With MACE-MPA-0+D3(BJ) (machine-learned potential), we obtain for InScO3 (R32) a formation energy from the elements of -2.8 eV per atom.

Calculations on Sc2MnRh5B2 (No. 127) with PBE yield a formation energy from the elements of -0.7 eV per atom.

With PBE, we obtain for SnCSi6 (R3m) a second-order elastic constant C44 of 53.11 GPa, a Poisson's ratio from the Hill-averaged bulk and shear moduli of 0.243, a theoretical Vickers hardness (H_v, empirical model) of 8.615 GPa, a longitudinal sound speed in the polycrystalline material of 7.181 km/s, a v_t (polycrystal) of 4.185 km/s and a Debye temperature from elastic wave velocities of 517.3 K.

Calculations on ordered In0.5Ga2.5AsN4 (No. 111) with PBEsol yield a frequency of the lowest Γ-point optical mode (negative values denote imaginary frequencies) of -253.8 cm^-1.

With PBEsol, we obtain for ordered PbS0.4Se0.4Te0.2 (No. 107) (ordering with I4mm symmetry, 20% of pairs unlike) a volume of 29 Å^3/atom.

Calculations on YAl4N5 (No. 139) with PBEsol yield a frequency of the lowest Γ-point optical mode (negative values denote imaginary frequencies) of -159.5 cm^-1.

Calculations on sphalerite-type cadmium selenide ((111) biaxial strain, ε = -1.5%) with PBEsol (remark: without LO-TO splitting) yield an ω_max(Γ) of 173 cm^-1. When unstrained CdSe (zincblende, F-43m) is measured, the zone-centre TO phonon is 169 cm⁻¹ (300 K).

With GFN1-xTB (tight binding), we obtain for Ge3Si3C (Cm) (+2% uniaxial strain along [001]) a calculated VBM–CBM gap of 0.0 eV.

Calculations on IF3 (iodine trifluoride) (No. 36) with PBE0 yield a calculated lowest direct bandgap of 4.158 eV.

Calculations on LaSc2AlO6 (No. 31) with r2SCAN yield a conduction-band effective mass of 1.91 m0.

With PET-OMAD-S (machine-learned potential), we obtain for ordered Mg0.75Zn0.25S (No. 8) a volume of 22 Å^3/atom.

Calculations on CePdGa6 (No. 123) with PBE yield a largest single-site spin moment (m_max) of 0.553 Bohr magnetons.